Computed values

At the DFT-PBEsol level, MgHg2S3 [Cc] shows a strong-absorption onset (α = 10 μm⁻¹) of 2.157 eV, a power reflection coefficient at 589 nm of 25.84 %, a refractive index at a wavelength of 589 nm of 2.995, a k at 589 nm of 0.438, a refractive index at a wavelength of 193 nm of 2.316 and a k at 193 nm of 1.455.